Simulation summary

barium bromide in P31m, No. 157, neutral V_Br (11-fold site), 27-atom cell, Br-rich growth conditions | GGA-PBEsol | energy of formation 4.01 eV
LaAuOS in Cmme, No. 67, neutral V_O, 32 atoms per supercell, pure elements as reference | MS0 (remark: doubtful: it includes the strain energy of another functional's geometry) | energy of formation 6.61 eV
TbC3O6H3 in R3m, No. 160, neutral V_O (3-fold site), 26 atoms per supercell, pure elements as reference | HSE06 hybrid DFT (remark: doubtful: it includes the strain energy of another functional's geometry) | energy of formation 5.34 eV
Ga9NAs8 in P31m, No. 157, neutral V_Ga (site 4 of 4), 36 atoms per supercell, pure elements as reference | PET-OMat-S (machine-learned potential) | energy of formation 2.66 eV
YAl4Sn intermetallic in F-43m, No. 216, neutral V_Sn, 48 atoms per supercell, pure elements as reference | r2SCAN+SOC | energy of formation 0.86 eV
HfRh6Al5 in C2/m, neutral Al vacancy (site 2 of 3), 36-atom cell, from the pure elements | GGA-PBEsol | energy of formation 2.47 eV
Sr4Zn intermetallic in Pm-3m, No. 221, neutral V_Zn, 35-atom cell, Sr-rich growth conditions | MACE-MPA-0 (machine-learned potential) | energy of formation 0.04 eV
Cu11Sb3 (copper antimonide) in Pm, No. 6, neutral V_Cu (site 2 of 11), 28-atom cell, Cu-rich growth conditions | GGA-PBEsol | energy of formation 0.00 eV
YSiTe3, neutral V_Y in a sheet, 40 atoms per supercell, pure elements as reference | r2SCAN meta-GGA | energy of formation 7.03 eV
BaSc2Pt2 intermetallic in I4/mmm, No. 139, neutral Sc_Pt, 25 atoms per supercell, pure elements as reference | r2SCAN meta-GGA | energy of formation 4.16 eV
CuGaSiO4 in I2_12_12_1, No. 24, neutral V_Cu, 28 atoms per supercell, pure elements as reference | SevenNet-0 (machine-learned potential) (remark: doubtful: it relaxed to a cell whose proportions differ from the given one's by over 8%) | energy of formation -0.54 eV
K2Pd3Se4 (potassium palladium selenide) in Fddd, No. 70, neutral Pd_Se, 36 atoms per supercell, pure elements as reference | r2SCAN meta-GGA | energy of formation 2.26 eV
HfZr3P4 (hafnium zirconium phosphide) in P3m1, No. 156, neutral V_P (site 4 of 4), 32 atoms per supercell, pure elements as reference | r2SCAN meta-GGA | energy of formation 4.17 eV
Zn7S4Te3 in R3m, No. 160, neutral V_S (site 2 of 4), 42 atoms per supercell, pure elements as reference | GGA-PBEsol | energy of formation 3.84 eV
La2Pd2In intermetallic in P4/mbm, No. 127, neutral Pd_In, 30 atoms per supercell, pure elements as reference | PET-MAD-S 1.6 (machine-learned potential) | energy of formation 0.45 eV
La2Zn4Al3Si in P-4m2, neutral Al vacancy (5-fold site), 40-atom cell, from the pure elements | r2SCAN meta-GGA (remark: doubtful) | energy of formation 1.44 eV
Sc6IrSb2 (scandium iridium antimonide) in P31m, No. 157, neutral V_Sb, 27 atoms per supercell, pure elements as reference | rMS-RPBEl (remark: doubtful: it includes the strain energy of another functional's geometry) | energy of formation 3.51 eV
ZrTiSe2Te2 in P3m1, No. 156, neutral V_Te (next to 3 Zr), 24 atoms per supercell, pure elements as reference | PET-OMAD-S (machine-learned potential) (remark: doubtful: it includes the strain energy of another functional's geometry) | energy of formation 2.52 eV
Sr3Mg2Au4Ga2 intermetallic in P-3m1, No. 164, neutral V_Au (4-fold site), 33 atoms per supercell, pure elements as reference | SevenNet-l3i5 (machine-learned potential) | energy of formation 1.61 eV
MgCdZn5O7 in R3m, neutral Cu interstitial, 42-atom cell, from the pure elements | DFT-LDA (remark: doubtful: it includes the strain energy of another functional's geometry) | energy of formation 1.92 eV
Cs2SnZn2Te4 (cesium tin zinc telluride) in P-1, No. 2, neutral Sn_i, 27 atoms per supercell, pure elements as reference | r2SCAN meta-GGA (remark: doubtful: it includes the strain energy of another functional's geometry) | energy of formation 2.37 eV
Ag4SnSe5 (silver tin selenide) in I4/m, No. 87, neutral Se_Ag, 40 atoms per supercell, pure elements as reference | DFT-LDA (remark: doubtful: it includes the strain energy of another functional's geometry) | energy of formation 0.13 eV
Ca2YAu3 intermetallic in Cmmm, No. 65, neutral Au_Y, 24 atoms per supercell, pure elements as reference | MS-B86bl (remark: doubtful: it includes the strain energy of another functional's geometry) | energy of formation 0.79 eV
Sn2Ge3SeTe4 in Cm, No. 8, neutral Ge_Te (site 4 of 4), 30 atoms per supercell, pure elements as reference | rVV10 (remark: doubtful) | energy of formation 1.63 eV